{"compound": "low-density a-InGaZnO4 (ρ = 5.24 g/cm³)", "system": "In atom (with a share of the trapped electrons; neighbours O at 2.06, 2.09 and 2.25 Å; nearest metal In at 2.76 Å; 2.13 Å from the defect) at an O vacancy holding one H (charge -1; as H on metal; the missing O was bonded to 2 In and 2 Zn; nearest metals In at 1.5 Å, In at 2.1 Å, Zn at 2.5 Å, Zn at 2.6 Å and Ga at 3.9 Å)", "method": "HSE06 on r2SCAN geometries", "remark": "such values missed their lab check, which had only other elements; a learned potential made the glass; metals trap two of the electrons, and in HSE06 such forms are almost never as stable as charge +1; the sign means little, as η is near 1", "quadrupole coupling C_Q of ¹¹⁵In [MHz]": -303, "field-gradient asymmetry η": 0.96}